DFT-r2SCAN run on Ir (space group Fm3̄m, No. 225), Mn_Ir-H_i pair, supercell with 108 lattice sites finished: distance between the manganese and hydrogen atoms in the most energetically favorable arrangement found = 1.98 Å